Computed values

compound & space group & system & lab value & functional & remark & theoretical band gap [eV] \\
\hline
SrLiBi & P$\bar{6}$m2, hexagonal & - & - & DFT-HSE06 & - & 0.62 \\
SrC$_{2}$ & C2/m, monoclinic & using the CaC$_{2}$ cell parameters & - & WC & - & 1.56 \\
VPd$_{3}$ & Pm$\bar{3}$m, cubic & uniaxially strained by +2.25% along [111] & - & DFT-HSE06 & not the ground state & 0.00 \\
Ga$_{3}$NPAs & P3m1, trigonal & at 5 gigapascals & - & DFT-HSE06 & - & 0.00 \\
Ti$_{2}$O & Cmcm, orthorhombic & - & - & HISS & - & 0.00 \\
cubic AlF$_{3}$ & - & - & AlF3 (R-3c): band gap = 11.0 eV (approximate value) & DFT-HSE06 & - & 10.10 \\
Cu$_{2}$CdSnS$_{2}$Se$_{2}$ & Fmm2, orthorhombic & using the Cu$_{2}$CdGeS$_{2}$Se$_{2}$ cell parameters & - & HSE12+SOC & - & 1.28 \\
SnSe$_{2}$ & R$\bar{3}$m, rhombohedral & at 6 gigapascals & SnSe2 (P-3m1) at ambient pressure: band gap = 1.02 eV & DFT (LDA) & - & 0.00 \\
SbN$_{9}$ & R$\bar{3}$, rhombohedral & at 6 gigapascals & - & HSE06+D3(BJ) & - & 3.09 \\
Rb2LiIrBr6 & P-3m1 & +2.4% biaxial strain in the (11-20) plane & - & DFT-HSE06 & - & 3.20 \\
Sn$_{2}$MoS$_{3}$Te$_{3}$ & P3m1, trigonal & - & - & optB88-vdW & - & 0.00 \\
cubic ZnTe & - & uniaxial [110] strain of +2.4%, laterally clamped & unstrained ZnTe (cubic, F-43m): band gap = 2.26 eV (300 K) & DFT-HSE06 & - & 2.04 \\
Pb$_{2}$MgSnSe$_{4}$ & P2/m, monoclinic & uniaxially strained by +0.75% along [010] & - & DFT-HSE06 & - & 0.23 \\
SnSi3O8 & Cmmm & on the lattice of GeSi3O8 & - & TASK & - & 6.66 \\
YPd$_{2}$As$_{2}$ & P$\bar{3}$m1, trigonal & - & - & LAK & - & 0.00 \\
SrPdH$_{6}$ & R$\bar{3}$m, rhombohedral & uniaxially strained by -2.25% along [0001] & - & DFT-HSE06 & - & 2.74 \\